Simulation summary

MoO3 [R3c]; r²SCAN+rVV10; net magnetization: 0.00 μB per atom
BaCl2 [P-62m]; DFT-r2SCAN; theoretical density: 3.92 g/cm³; energy above the convex hull of competing phases: 7 meV per atom; E_coh per atom: 4.49 eV/atom [measured: BaCl2 (Pnma): density 3.9 g/cm³ (given as relative density), cohesive energy 1282 kJ/mol (298.15 K, enthalpy of atomisation at 298 K)]